First-principles data

When Sc3PtAu2 (P4/mmm) is calculated with r2SCAN meta-GGA, the bulk elastic modulus is 126 GPa.
When PbNiO₃ (Pm3̄m, No. 221) is calculated with GGA-PBEsol, the bulk elastic modulus is 183 GPa.
When BaCa₃Mg₄Bi₄H₄ (I4mm, No. 107) is calculated with r2SCAN meta-GGA, the bulk elastic modulus is 37 GPa.
When Y₄SeS₄ (C2/m, No. 12) is calculated with PET-MAD-S 1.6 (machine-learned potential), the bulk elastic modulus is 58 GPa.
When Pd5Ni (C2/m) is calculated with PET-OMat-S (machine-learned potential), the bulk elastic modulus is 160 GPa.
We ran EAM (force field) on Co2NiCu (P4mm) and found that its bulk elastic modulus is 160 GPa.
When MnFe₅Al₄ (P4/mmm, No. 123) is calculated with MACE-MPA-0 (machine-learned potential), the bulk elastic modulus is 143 GPa.
We ran EAM (force field) on Pt4PdNi5 (P4/mmm) and found that its bulk elastic modulus is 201 GPa.
When C14H8Se2 (P21/c) (on the lattice of C14H8S2) is calculated with rVV10, the bulk elastic modulus is 21 GPa.
We ran SevenNet-l3i5 (machine-learned potential) on Au₇Cu₂ (P3̄1m, No. 162) and found that its bulk elastic modulus is 132 GPa.
We ran MACE-MPA-0 (machine-learned potential) on Nb2WCo5 (Imm2) and found that its bulk elastic modulus is 217 GPa.
When Li₂HgSiSe₄ (Ama2, No. 40) is calculated with PET-OMAD-S (machine-learned potential), the bulk elastic modulus is 34 GPa.
When TaCo2Al5 (I4/mmm) is calculated with r2SCAN meta-GGA, the bulk elastic modulus is 161 GPa.
When Mg₄SSeTe₂ (C2/m, No. 12) is calculated with SevenNet-0 (machine-learned potential), the bulk elastic modulus is 56 GPa.
We ran optB88-vdW on LaTlSe2 (R-3m) and found that its bulk elastic modulus is 39 GPa.
We ran GGA-PBEsol on TaW₅Cr (Fmm2, No. 42) and found that its bulk elastic modulus is 295 GPa.
We ran GGA-PBEsol on CsNa2AgO2 (I4/mmm) and found that its bulk elastic modulus is 39 GPa.
We ran rVV10 on ZrSHCl (R3m, No. 160) and found that its bulk elastic modulus is 47 GPa.
We ran SevenNet-0 (machine-learned potential) on Y12TlSn3 (P4/mmm) and found that its bulk elastic modulus is 48 GPa.
When Ba₂CoKN (P4/mmm, No. 123) is calculated with PET-OMat-S (machine-learned potential), the bulk elastic modulus is 36 GPa.
We ran PET-MAD-S 1.6 (machine-learned potential) on Sc₆Zn₅Si (Cmmm, No. 65) and found that its bulk elastic modulus is 78 GPa.
When MgPd₆In (P4/mmm, No. 123) is calculated with r2SCAN meta-GGA, the bulk elastic modulus is 151 GPa.
We ran DFT-LDA on YIn₃N₄ (Pm3̄m, No. 221) and found that its bulk elastic modulus is 183 GPa.
We ran GGA-PBEsol on BaRhO₆I (P312, No. 149) and found that its bulk elastic modulus is 96 GPa.